Calculations on PtNi5 (P-6m2) with DFT-PBEsol (remark: without LO-TO splitting) yield an ω_max(Γ) of 295 cm⁻¹.
Calculations on PbAuAs (P3m1) (in the unit cell of AuSnAs) with DFT-PBEsol (remark: without LO-TO splitting) yield an ω_max(Γ) of 174 cm⁻¹.
With DFT-PBEsol, we obtain for CuHf (P4/nmm) (in the unit cell of HfPd) (remark: without LO-TO splitting) an ω_max(Γ) of 157 cm⁻¹.
Calculations on HgCd2MgSe4 (I-42m) (+2.4% biaxial strain in (001), no Poisson relaxation) with hybrid DFT (HSE06) (remark: without LO-TO splitting) yield an ω_max(Γ) of 252 cm⁻¹.
Calculations on YScAg4 (C2/m) (+1.5% biaxial strain in the (010) plane, other dimensions held) with DFT-PBEsol (remark: without LO-TO splitting) yield an ω_max(Γ) of 213 cm⁻¹.
Calculations on PbMnLa (P4/nmm) with SevenNet-0 (machine-learned potential) (remark: not the ground state; without LO-TO splitting) yield an ω_max(Γ) of 139 cm⁻¹.
Calculations on Sn2ZrS5Se (P3m1) (biaxially strained by +1.6% in the (0001) plane) with r2SCAN+D3(BJ) (remark: without LO-TO splitting) yield an ω_max(Γ) of 342 cm⁻¹.
Calculations on Cr2SrF6 (P-31m) with DFT (r2SCAN) (remark: doubtful: the result may have an error that comes from the set-up or the analysis; without LO-TO splitting) yield an ω_max(Γ) of 428 cm⁻¹.
With hybrid DFT (HSE06), we obtain for InGa4P2As3 (R3m) (+2.4% biaxial strain in the (0001) plane) (remark: without LO-TO splitting) an ω_max(Γ) of 371 cm⁻¹.
With DFT-PBEsol, we obtain for HgSnS2 (P3m1) (+0.5% axial strain in the [11-20] direction) (remark: doubtful: it relaxed to a cell whose proportions differ from the given one's by over 8%; without LO-TO splitting) an ω_max(Γ) of 341 cm⁻¹.
Calculations on Ag5La (P6/mmm) with hybrid DFT (HSE06) (remark: without LO-TO splitting) yield an ω_max(Γ) of 192 cm⁻¹.
With MACE-MPA-0 (machine-learned potential), we obtain for TaZr2Mn (Immm) (on the lattice of TaNb2Mn) (remark: without LO-TO splitting) an ω_max(Γ) of 268 cm⁻¹.
Calculations on CdZn3Se3Te (Cm) with Stillinger-Weber (force field) (remark: without LO-TO splitting) yield an ω_max(Γ) of 319 cm⁻¹.
With SevenNet-l3i5 (machine-learned potential), we obtain for cubic SnRuMn2 (F-43m) (-1.5% biaxial strain in (111), no Poisson relaxation) (remark: without LO-TO splitting) an ω_max(Γ) of 220 cm⁻¹.
With DFT-PBEsol, we obtain for ε-Ti2N (P42/mnm) (+1.5% axial strain in the [110] direction) (remark: without LO-TO splitting) an ω_max(Γ) of 658 cm⁻¹.
Calculations on NaY2AgSe4 (P2/m) with SevenNet-l3i5 (machine-learned potential) (remark: without LO-TO splitting) yield an ω_max(Γ) of 208 cm⁻¹.
Calculations on Al3GaN3As (P3m1) (-2.4% biaxial strain in (0001), no Poisson relaxation) with DFT (r2SCAN) (remark: without LO-TO splitting) yield an ω_max(Γ) of 766 cm⁻¹.
Calculations on SnSiC (P-3m1) with DFT-PBEsol (remark: without LO-TO splitting) yield an ω_max(Γ) of 829 cm⁻¹.
Calculations on PdGeSe4 (P2/m) with r2SCAN+rVV10 (remark: without LO-TO splitting) yield an ω_max(Γ) of 264 cm⁻¹.
With DFT (r2SCAN), we obtain for In2SSe2 (Cc) (remark: without LO-TO splitting) an ω_max(Γ) of 347 cm⁻¹.
Calculations on VRuBi (F-43m) with DFT (r2SCAN) (remark: without LO-TO splitting) yield an ω_max(Γ) of 210 cm⁻¹.
Calculations on Zn2Mg3S3Se2 (R3m) (under an applied pressure of 2 GPa) with DFT (r2SCAN) (remark: without LO-TO splitting) yield an ω_max(Γ) of 402 cm⁻¹.
Calculations on Cu2ZnSiS4 (Pmn21) with DFT (r2SCAN) (remark: without LO-TO splitting) yield an ω_max(Γ) of 516 cm⁻¹.
Calculations on LuBa2PO6 (Fm-3m) with DFT (r2SCAN) (remark: without LO-TO splitting) yield an ω_max(Γ) of 755 cm⁻¹.
Calculations on Zn4Pd3Rh (P4/mmm) with PET-OMat-S (machine-learned potential) (remark: without LO-TO splitting) yield an ω_max(Γ) of 222 cm⁻¹.
With DFT (r2SCAN), we obtain for ScYF6 (Fm-3m) (remark: without LO-TO splitting) an ω_max(Γ) of 618 cm⁻¹.
Calculations on ZnCd2Se3 (I-4m2) (under an applied pressure of 3 GPa) with DFT-PBEsol (remark: without LO-TO splitting) yield an ω_max(Γ) of 221 cm⁻¹.
Calculations on InHgRbF6 (P312) with hybrid DFT (HSE06) (remark: without LO-TO splitting) yield an ω_max(Γ) of 472 cm⁻¹.
Calculations on Al3PNSb (P3m1) with hybrid DFT (HSE06) (remark: without LO-TO splitting) yield an ω_max(Γ) of 738 cm⁻¹.
With DFT (r2SCAN), we obtain for In5P4Sb (I-4m2) (biaxially strained by -1% in the (001) plane) (remark: without LO-TO splitting) an ω_max(Γ) of 327 cm⁻¹.
With hybrid DFT (HSE06), we obtain for KFr2AsH2F4 (I4/mmm) (remark: without LO-TO splitting) an ω_max(Γ) of 1209 cm⁻¹.
With PET-OMat-S (machine-learned potential), we obtain for ZnCu2Au (P4/mmm) (remark: without LO-TO splitting) an ω_max(Γ) of 194 cm⁻¹.